With r2SCAN+rVV10, we obtain for I3InTl2 [Cmmm] an electron effective mass m* of 0.39 m_0.
Calculations on Cr2MnSe4 [C2/m] with r2SCAN meta-GGA yield an electron effective mass m* of 0.62 m_0.
With r2SCAN+rVV10, we obtain for Ca3H4N2 [R-3m] an electron effective mass m* of 1.04 m_0.
Calculations on iron(III) selenide [Imm2] with r2SCAN meta-GGA yield an electron effective mass m* of 2.18 m_0.
Calculations on magnesium orthogermanate [Imma] with r2SCAN meta-GGA yield an electron effective mass m* of 0.35 m_0.
Calculations on cadmium hydroxybromide [P63mc] with r2SCAN+rVV10 yield an electron effective mass m* of 0.28 m_0.
With r2SCAN+rVV10, we obtain for chromium(III) sulfide [R-3c] an electron effective mass m* of 1.81 m_0.
With r2SCAN meta-GGA, we obtain for GeK2O4Zn [I-4] an electron effective mass m* of 0.41 m_0.
With r2SCAN+rVV10, we obtain for O4Zn2Zr [R-3m] an electron effective mass m* of 0.46 m_0.
With r2SCAN+rVV10, we obtain for CaMn2AsP [P21/m] an electron effective mass m* of 1.12 m_0.
With r2SCAN+rVV10, we obtain for half-Heusler HfIrSb [F-43m] an electron effective mass m* of 0.29 m_0.
With r2SCAN meta-GGA, we obtain for cadmium orthosilicate [Fd-3m] an electron effective mass m* of 0.30 m_0.
With r2SCAN meta-GGA, we obtain for α-SrCN2 [Pnma] an electron effective mass m* of 0.66 m_0.
Calculations on thorium nitride iodide [P4/nmm] with r2SCAN+rVV10 yield an electron effective mass m* of 0.81 m_0.
Calculations on GeO3Sn [R-3] with r2SCAN meta-GGA yield an electron effective mass m* of 0.98 m_0.
With r2SCAN+D4, we obtain for WS4 [Cm] an electron effective mass m* of 0.47 m_0.
Calculations on InSCl [R3m] with r2SCAN meta-GGA yield an electron effective mass m* of 0.57 m_0.
With r2SCAN meta-GGA, we obtain for FeLi4Sb2 [P4122] an electron effective mass m* of 1.45 m_0.
With r2SCAN meta-GGA, we obtain for Cu2HgLu2Se5 [R3m] an electron effective mass m* of 0.18 m_0.
With r2SCAN+rVV10, we obtain for α-zirconium nitride chloride [Pmmn] an electron effective mass m* of 0.57 m_0.
Calculations on lead tetraborate [Pmn21] with r2SCAN meta-GGA yield an electron effective mass m* of 0.67 m_0.
Calculations on CsYTe2 [R-3m] with r2SCAN+rVV10 yield an electron effective mass m* of 0.65 m_0.
With r2SCAN meta-GGA, we obtain for kiddcreekite (Cu6S8SnW) an electron effective mass m* of 0.25 m_0.
Calculations on thortveitite-type zinc pyrophosphate with r2SCAN meta-GGA yield an electron effective mass m* of 0.44 m_0.
Calculations on KYTe2 [R-3m] with r2SCAN meta-GGA yield an electron effective mass m* of 0.53 m_0.
With HSE06 with spin-orbit coupling where it matters, we obtain for Mg6N2PSb [P4/mmm] (carriers: both) an electron effective mass m* of 0.29 m_0.
In the lab, GaSe (phase not stated) shows an electron mass of 0.17 m_e (in the basal plane, direct-gap conduction band minimum). Calculations on gallium selenide [R3m] with r2SCAN meta-GGA yield an electron effective mass m* of 0.19 m_0.
With r2SCAN meta-GGA, we obtain for Hf2S5Se [Pm] an electron effective mass m* of 0.21 m_0.
With r2SCAN meta-GGA, we obtain for Cd2LaO6Sb [P-1] an electron effective mass m* of 0.31 m_0.
With r2SCAN meta-GGA, we obtain for MoTe4W [P-6m2] an electron effective mass m* of 0.43 m_0.
With r2SCAN meta-GGA, we obtain for GaNaO4Zn2 [Pmn21] an electron effective mass m* of 0.29 m_0.
Calculations on BiIMg2 [R-3m] with r2SCAN+rVV10 yield an electron effective mass m* of 0.35 m_0.